Calculated properties

| crystal | space group | method | calculated gap between occupied and unoccupied bands at the sampled k-points (may overestimate the band gap, reported as 0 below 0.1 eV) [eV] |
|---|---|---|---|
| Cd2CrP2O9 | Cc | DFT-r2SCAN | 0.74 |